Ti2Al3Pt3 (R-3m), 1 + 1 superlattice
functional: HSEsol
calculated Eg: 0.00 eV

Sn2MoWO8 (Imm2), 1 + 1 superlattice
functional: WC
calculated Eg: 0.00 eV

tetragonal strontium copper gallium nitride SrCuGaN (No. 129)
functional: HSE12s
calculated Eg: 0.00 eV

tetragonal hafnium niobium nitride HfNb2N (No. 129)
functional: HSE06
calculated Eg: 0.00 eV

Pd3Cu2 (R-3m)
functional: HSE06
calculated Eg: 0.00 eV

monoclinic Pb3SnSeSTe2 (No. 8), periodic 1/1 multilayer
functional: TM
calculated Eg: 0.63 eV

rhombohedral Ni-Cu-In compound Ni5CuIn2 (No. 166)
functional: HSE06
calculated Eg: 0.00 eV

tetragonal Mg-Ta-Pd compound Mg2TaPd3 (No. 123)
functional: TM
calculated Eg: 0.00 eV